At the DFT-r2SCAN level, Ni2GaSb (space group P-6m2) shows a calculated density of 8.271 g/cm^3, a mean nearest-neighbour distance of 2.465 Å, an a-axis lattice constant of 3.805 Å, a lattice parameter c of 4.945 Å and a ⟨d⟩ from the Ga site to its 6 NNs of 2.505 Å.

At the DFT-HSE06 level, Mo₅Ta₂ (space group I4/mmm) shows a ΔH_f of -0.10 eV/atom.

According to DFT-PBEsol, KLiHgS2 (space group I-4m2) has a ΔH_f of -0.89 eV/atom.

At the TPSS level, Al₃GaP₃As (space group Pm) (remark: doubtful: it includes the strain energy of another functional's geometry) shows a ΔH_f of -0.55 eV/atom.

According to TM, ZnAu₂GeSe₄ (space group I4̄2m) (remark: doubtful: it includes the strain energy of another functional's geometry) has a ΔH_f of -0.06 eV/atom.

At the DFT-HSE06 level, CaPtCuSi2 (space group I-4m2) shows an elastic constant C33 of 203.6 GPa, an elastic constant C44 of 63.05 GPa, a VRH Poisson's ratio of 0.298, a longitudinal sound speed in the polycrystalline material of 5.155 km/s, a polycrystalline transverse sound velocity of 2.767 km/s and a Θ_D (elastic) of 358.7 K.

At the SevenNet-0 (machine-learned potential) level, Sn7Se5Te2 (space group R-3m) shows a V/N of 29.1 A^3/atom.

According to DFT-PBEsol, Hg7Se6Te (space group R3m) (at 2 GPa) has a lowest ω_opt(Γ) (< 0 if imaginary) of 11.67 cm⁻¹.